Computed values

| compound | symmetry | system | theory | result |
|---|---|---|---|---|
| tetragonal Ni$_5$Co$_4$ | I4/mmm | - | r2SCAN meta-GGA | density of states within about 0.2 eV of the Fermi level 0.901 states/eV per atom; spin polarisation near the Fermi level -70.10 %; largest spin moment on one atom 1.972 μB |
| (001)-oriented tetragonal Pt$_4$BaB$_4$ surface | I4/m | slab thickness = 5.3 Å | HISS | density of states within about 0.2 eV of the Fermi level 0.306 states/eV per atom |